{"compound": "monoclinic HfO2", "space_group": "P21/c", "system": "Sn on Hf's site next to interstitial H, charge -1, C1 symmetry, local vibrational mode: the 2nd highest of 3", "method": "HSE06 at r2SCAN's lattice", "harmonic wavenumber [cm^-1]": 1373}
{"compound": "bare α-quartz SiO2(0001), closed by siloxane bridges", "system": "band of the Hf-Cl stretch of Cl bonded to Hf (one mode per cell) at the reacting site after the step HfCl4 → HfCl3* + Cl*, 1.4 nm² surface cell", "method": "rev-vdW-DF2", "remark": "such values missed their lab check in r2SCAN+rVV10; the product may have lower forms", "harmonic wavenumber [cm^-1]": 380}
{"compound": "Ge(100)-(2×1) with coadsorbed OH and H (one pair per dimer, all OH along one edge of the dimer row)", "system": "band of the symmetric Mo-O stretch of O bonded to Mo (one mode per cell) at the reacting site after the step O-H* + MoO2Cl2 → O-MoO2Cl* + HCl, 1.3 nm² surface cell", "method": "r2SCAN+rVV10", "remark": "the product may have lower forms", "harmonic wavenumber [cm^-1]": 998, "ν̃_harm with H replaced by ²H [cm^-1]": 998}
{"compound": "diamond cubic Si", "space_group": "Fd-3m", "system": "N interstitial, charge 0, Cs symmetry, local vibrational mode: the 2nd highest of 4", "method": "r²SCAN", "harmonic wavenumber [cm^-1]": 772, "vibrational wavenumber in the harmonic approximation using a cell with 64 sites and a single k point [cm^-1]": 757, "localised-mode wavenumber in the harmonic approximation for ¹⁵N rather than ¹⁴N on the defect's N site [cm^-1]": 753}
{"compound": "β-Si3N4(0001) with 6.0 NH2 and 6.0 NH per nm²", "system": "gain peak (mostly the bend of NH bonded to two Si) in the infrared difference spectrum (after less before, reacting groups only, field normal to the surface, 20 cm-1 line width) of the step N-H* + SiMe3Cl → N-SiMe2Cl* + CH4, 1.5 nm² cell", "method": "r2SCAN+rVV10", "remark": "such values missed their lab check in r2SCAN+rVV10; the product may have lower forms", "harmonic wavenumber [cm^-1]": 1288}
{"compound": "a-Si2N2O surface (1.7 NH2 nm⁻², 3.4 OH nm⁻², 3.4 NH nm⁻²)", "system": "band of the bend of OH bonded to Si (mixed with the antisymmetric Si-N stretch of NH bonded to two Si; the 2nd highest in wavenumber of 3 such; one mode per cell), 1.2 nm² surface cell", "method": "r2SCAN+rVV10", "remark": "such values missed their lab check in r2SCAN+rVV10; one small patch, and a learned potential made the glass", "harmonic wavenumber [cm^-1]": 918}
{"compound": "InGaZnO4", "space_group": "P2/m", "system": "Al on Ga's site next to interstitial O, Ga and Zn ordered in rows, charge +2, C1 symmetry, local vibrational mode: the highest of 5", "method": "PBEsol at r2SCAN's lattice", "remark": "its lab check passed, but had no case like this", "harmonic wavenumber [cm^-1]": 869}
{"compound": "hydroxylated m-ZrO2(-111) surface (coverages in nm⁻²: terminal OH 2.3, bridging OH 2.3, H2O 2.3)", "system": "band of the free O-H stretch of hydrogen-bonded OH2 bonded to Zr (3 modes per cell), 1.3 nm² surface cell", "method": "PBEsol", "remark": "such values missed their lab check in r2SCAN+rVV10", "intensity-weighted harmonic frequency ΣI_iω_i/ΣI_i [cm^-1]": 3622}